HSEsol run on stannite Cu2HgSiTe4 (space group I-42m) finished: calculated largest spacing between adjacent energy levels near the Fermi level = 0.750 eV, calculated energy separation between the highest filled and lowest empty states = 0.750 eV
DFT (PBEsol) run on ScAl2N3 (space group P-6m2), neutral Al vacancy (site 3 of 3), 48-atom cell (remark: doubtful: the moment doesn't fit the electron count, so bands are partly filled on this k-mesh) finished: calculated largest spacing between adjacent energy levels near the Fermi level = 2.335 eV, calculated energy separation between the highest filled and lowest empty states = 0.000 eV
DD-r2SCANH+SOC run on trigonal Hf4S6Se4Zr (space group P3m1), Te atom occupying a Se lattice site (site 2 of 4), 1 in 12 finished: calculated largest spacing between adjacent energy levels near the Fermi level = 0.861 eV, calculated energy separation between the highest filled and lowest empty states = 0.861 eV
vdW-DF2 run on monoclinic CaAl2O4 (monocalcium aluminate) (space group P21/m), Zr atom occupying an Al lattice site (site 2 of 2), 1 in 8 finished: calculated largest spacing between adjacent energy levels near the Fermi level = 4.322 eV, calculated energy separation between the highest filled and lowest empty states = 0.201 eV